Simulation summary

When KZn(BH4)3 in R3 is calculated with r2SCAN meta-GGA, the bulk modulus is 8 GPa.